Computed values

formula  functional  remark  result
CaZrO₃/La₀.₅Y₀.₅Sc₀.₅Lu₀.₅O₃, pseudomorphic on PrScO₃(001)  a dielectric-dependent hybrid with spin–orbit coupling  this method failed a lab check: barrier for electrons  CBO (La₀.₅Y₀.₅Sc₀.₅Lu₀.₅O₃ relative to CaZrO₃) 1.16 eV
AlSb/In₀.₃₇₅Al₀.₆₂₅As₀.₁₈₇₅Sb₀.₈₁₂₅, pseudomorphic on In₀.₃₁₂₅Ga₀.₆₈₇₅Sb(001)  HSE06 with spin–orbit coupling  -  CBO (In₀.₃₇₅Al₀.₆₂₅As₀.₁₈₇₅Sb₀.₈₁₂₅ relative to AlSb) -0.227 eV; VBO (AlSb relative to In₀.₃₇₅Al₀.₆₂₅As₀.₁₈₇₅Sb₀.₈₁₂₅) -0.0761 eV; calculated energy gap of AlSb 1.41 eV; calculated energy gap of In₀.₃₇₅Al₀.₆₂₅As₀.₁₈₇₅Sb₀.₈₁₂₅ 1.10 eV